Simulation summary

| Crystal | System | Theory | Remark | Activation barrier (from the adsorbed state) [eV] | Transition-state energy (relative to the separated reactants) [eV] |
|---|---|---|---|---|---|
| (101)-oriented α-cristobalite SiO$_2$ with single ≡Si–OH groups at a surface concentration of 4.9 nm⁻² | reaction O-H* + MoOCl4 → O-MoOCl3* + HCl, 1.63 nm² supercell | HSE06-D3(BJ)//r2SCAN+rVV10 | r2SCAN+rVV10 missed its lab check on barriers; a lower path may exist | 0.81 | -0.19 |